First-principles data

At the r²SCAN on HSE06 geometries level, N on O's site next to Ti on Zr's site in monoclinic ZrO2 [P21/c] (charge 0, spin 1/2, on the O site with 3 Zr at a mean 2.09 Å, about C1 symmetry, nucleus: O with 1 Ti at 1.86 Å and 2 Zr at 2.15 to 2.22 Å, 2.66 Å from the atom with the most spin) (remark: this charge is never the stable one; in a test radical the isotropic part was over 25% off the all-electron value) shows an isotropic part of the ¹⁷O hyperfine tensor of -16.2 MHz and a ¹⁷O anisotropic hfi parameter (A∥ − a)/2 of -10.2 MHz.
According to LC-ωPBE-D3(BJ)/SMD//B3LYP-D4, the aqueous cleavage of the Si-H bond of SiH(NH2)2-H (a cluster model of hydrogen-rich nitride or polysilazane) by OH⁻ (3 further explicit waters, etchant at 1 mol/L, associative path) (remark: this method missed its lab check) has a Gibbs energy ΔG of the post-reactive complex relative to the reactants at infinite separation (25 °C) of -65.4 kJ mol⁻¹.
According to r2SCAN meta-GGA, nickel replacing silicon in zinc-blende Si0.5Ge0.5 (ordered phase of the alloy, minimum-energy defect configuration at each q) (remark: the spin is unsure; not checked against measurements) has a minimum principal component of the elastic dipole tensor, charge state -1, Fermi level at the valence band maximum (positive for expansion) of -8.9 eV, an intermediate principal value of the elastic dipole tensor (positive = expansive) for charge state -1, Fermi level at the VBM of -3.4 eV and a P_max(q = -1, EF = E_VBM), largest eigenvalue of the elastic dipole tensor (positive = expansion) of 4.2 eV.
At the r²SCAN ΔSCF level, a Ga atom (neighbours O at 1.81, 1.83 and 1.85 Å; H at 1.67 Å; nearest metal Ga at 2.83 Å; 1.67 Å from the defect) at an O vacancy holding two H (charge +2; as one H on metal and a hydroxyl; the missing O was bonded to 3 Ga; nearest metals Ga at 1.8 Å, Ga at 1.8 Å, Ga at 2.5 Å, Ga at 3.3 Å and Ga at 3.4 Å) in a-GaZnO (Ga:Zn = 5:1) (remark: not checked against measurements; a learned potential made the glass; without the cell's charged background, about 0.2 eV higher per unit of positive charge) shows a ΔBE(Ga 2p) relative to the Ga mean in the defect-free film of 0.77 eV.
At the TASK level, YCoGe2 [#63] (remark: not checked against measurements) shows a spin-summed Fermi surface area of 22.6 Å⁻², a vF (Fermi-surface average) of 6.34 ×10⁵ m/s and a density of states at the Fermi level of 0.398 states/(eV atom).
According to r²SCAN with HSE06 band edges, Mn on Sc's site in cubic Sc2O3 [Ia-3] (on the 8a site with 6 O neighbours at a mean 2.12 Å, in the growth that favours it most, with chemical potentials relative to the elements of -2.97 eV for Mn and -7.13 eV for Sc) (remark: a lower state may be missing; an unsure finite-size correction; not checked against measurements) has a formation energy (charge +4, Fermi level at VBM) of -1.50 eV.
At the harmonic transition-state theory on rev-vdW-DF2 level, the dissociation of adsorbed CHCCHC into adsorbed CCHCC and H on the Al/Ru-terminated RuAl(110) surface (remark: this method missed its lab check on barriers) shows a 200 °C forward rate constant, log10(k/s⁻¹) of 6.6, a 300 °C forward rate constant, log10(k/s⁻¹) of 7.8, a 400 °C forward rate constant, log10(k/s⁻¹) of 8.6 and a log10 of the reverse rate constant in s⁻¹ at 300 °C, per site at unit coverages of 6.8.
At the PBE0-D3(BJ)/SMD//B3LYP-D4 level, H3O⁺-assisted cleavage of the Si–N bond by HF in water for the SiF3-N(CH3)2 cluster model of SiCN (associative mechanism, 3 additional explicit waters, preformed etchant complex at 1 mol/L) (remark: this method missed its lab check; the change with temperature is unreliable; ωB97M-V's Si-N barriers are far below those from measured etch rates) shows a log10 of the Eyring rate constant per bond (s⁻¹) at 80 °C and 1 M preassociated etchant of 1.9.
At the G0W0@ωB97X-D3(BJ)//ωB97X-D3(BJ) level, gaseous C2F5CH=CH2 (name: 3,3,4,4,4-pentafluoro-1-butene) shows an ionization energy of occupied level 1, counted from the highest, degenerate levels grouped of 11.4 eV, an ionization energy of occupied level 2, counted from the highest, degenerate levels grouped of 13.2 eV, an ionization energy of occupied level 3, counted from the highest, degenerate levels grouped of 14.6 eV, an ionization energy of occupied level 4, counted from the highest, degenerate levels grouped of 15.5 eV, an ionization energy of occupied level 5, counted from the highest, degenerate levels grouped of 15.6 eV and an ionization energy of occupied level 6, counted from the highest, degenerate levels grouped of 15.8 eV.
At the r2SCAN meta-GGA level, gold segregated at the Mo(110)∥Ru(0001) coincidence interface (solute coverage 1 atom per 1.05 nm², 15:16 coincidence cell, 24.7° rotation, Ru strained 3% and 0.9%) (remark: this method missed its lab check; an idealized interface, with no sites tried inside the Ru) shows a Δ(2γ_int) per solute atom in the Rice-Wang model, solute on the Mo fracture surface (negative = embrittling) of -1.01 eV and a segregation-induced change in ideal work of fracture per unit area, solute ending up on the Mo fracture surface of -0.15 J/m².
At the RPBE//rev-vdW-DF2 level, scission of surface-bound CH3N(CH)CH into surface-bound CH3NCH and CH on Pt(111) shows a forward activation barrier from the adsorbed reactant of 1.04 eV.
According to r²SCAN+rVV10, a Pd monomer on Rh(110) (remark: this method missed its lab check on metal adatoms; the slab's magnetism may be an artefact) has an adatom adsorption energy E_ads (gas-phase atom as zero, negative if bound) of -4.444 eV.